Y2Zn16In in R3m, (01-12) surface by r2SCAN meta-GGA => γ_surf 1.19 J/m2
Zn₆Mg₅ in Cmmm, (010) face by r2SCAN meta-GGA => γ_surf 0.88 J/m2